amorphous SiO2 with 4.1 Si-CH3 per nm², etch step (*O)2Si(CH3)2 + HCl(g) → (*O)SiCl(CH3)2 + *OH (HCl breaking the Si-O back bond), at the Si that starts bonded to O at 1.64, O at 1.65, C at 1.84 and C at 1.85 Å, whose 1.65 Å bond breaks, 1.45 nm² cell
functional: HSE06-D3(BJ)//r²SCAN+rVV10 with a CCSD(T) cluster correction
remark: not checked against measurements; one patch of a glass that a learned potential made; one site of one small amorphous model
adsorption energy of the pre-reaction complex (negative if exothermic): -0.29 eV

2×1-reconstructed Si(100) with each dimer atom terminated by one H, reaction Si-H* + Sn(NMe2)4 → Si-Sn(NMe2)3* + HNMe2 (ligand exchange on a hydrogen-ended surface), surface cell area 1.18 nm²
functional: RPBE//r²SCAN+rVV10
remark: not checked against measurements
precursor-state adsorption energy before reaction (negative = bound): 0.67 eV
E(separated products) − E(separated reactants): -0.01 eV
reaction energy ΔE, separated reactants → separated products, at the most favorable site found: -0.28 eV
product-complex energy relative to the separated reactants (products adsorbed, not yet desorbed): 0.35 eV
desorption energy E_des (gaseous product): -0.37 eV